## reactant complex for gas-phase oxidative addition of NH3 to IrH(PF3)3 to give IrH2(NH2)(PF3)3, singlet spin state
ωB97X-D3(BJ) results
N-H bond length (bond that breaks during the reaction): 1.02 Å
N-H Mayer bond order (bond broken by the reaction): 0.96
r(Ir–N) for the bond made in the reaction: 2.22 Å
Mayer bond order (MBO) of the Ir–N bond created during the reaction: 0.37
r(Ir–H) for the bond made in the reaction: 2.76 Å
Mayer bond order (MBO) of the Ir–H bond created during the reaction: 0.00